Formula & Case & Functional & Remark & O K-edge absorption cross section at the 1st of 3 peaks [Mb] & O K-edge XAS intensity at the top of peak 2 of 3 (as a cross section) [Mb] & Peak absorption cross section σ$_{peak}$ at the oxygen K edge (3rd peak out of 3) [Mb] \\
\hline
amorphous InGaZnO4 of low density (5.53 g/cm³) & O atom (neighbours Ga at 1.81 Å (which has 4 O), In at 2.11 Å (6 O), In at 2.34 Å (5 O); 3.36 Å from the defect) at an O vacancy (charge +2; the missing O was bonded to 1 Ga and 2 Zn; nearest metals Zn at 2.3 Å, Ga at 2.3 Å, Ga at 3.0 Å, Zn at 3.2 Å and Ga at 3.8 Å), 1 eV broadening, energy scale calibrated to ZnO's measured peak & LAK with a full core hole on r²SCAN geometries & not checked against measurements; a learned potential made the glass; includes a lasting rearrangement of the glass & 1.15 & 0.63 & 0.41 \\